BEEF-vdW on rev-vdW-DF2 geometries run on clean Ru(0001), ordered monolayer of the amine C4H11N (R-NH2 → RNH2*, R = butyl), 5.29 molecules/nm², 1 per cell (remark: not checked against measurements) finished: per-molecule reaction energy ΔEr (from the uncoated surface and gaseous reactant, ΔEr < 0 favorable) = -0.85 eV, work function of the bare surface = 5.23 eV
r²SCAN run on Pca2₁ Hf0.5Zr0.5O2 with 18.8% La on cation sites, compensated by vacancies on 4.69% of O sites, stress-free, one Hf13Zr13La6O61 SQS, monodomain, 1 = long axis, 3 = polarization direction with fluorite as the nonpolar reference (remark: not checked against measurements; the polar phase is strongly distorted) finished: elastic modulus C44 = 70 GPa, elastic modulus C55 = 59 GPa, elastic modulus C66 = 77 GPa
transition-state theory on r²SCAN+rVV10 run on hydroxylated monoclinic HfO2(-111), with 2.3 terminal OH and 2.3 bridging OH per nm², reaction (O)2Hf(C5H5)(NMe2)* + H2O → (O)2Hf(C5H5)(OH)* + HNMe2 (co-reactant's ligand exchange; following O-H* + HfCp(NMe2)3 → O-Hf(C5H5)(NMe2)2* + HNMe2 and then O-H* + O-Hf(C5H5)(NMe2)2* → (O)2Hf(C5H5)(NMe2)* + HNMe2; the grafted Hf is bonded to three O of the surface), 1.31 nm² cell (remark: this method missed its lab check on barriers; the barrier may be largely the molecule's release from another site) finished: lg(r/s⁻¹) per free surface site, gas → TS, 1 Torr, 400 °C = 5.0, lg(k/s⁻¹), adsorbed state → TS, at 100 °C = 1.7, lg(k/s⁻¹), adsorbed state → TS, at 200 °C = 4.2, lg(k/s⁻¹), adsorbed state → TS, at 300 °C = 5.7, lg(k/s⁻¹), adsorbed state → TS, at 400 °C = 6.9
PBEsol on r²SCAN geometries run on Rh at an Ta site in a-Ru50Ta50, average over sites (remark: not checked against measurements; a learned potential made the glass; only 2 sites gave a value) finished: ΔE_sub, reference: bulk Rh, bulk Ta = -0.05 eV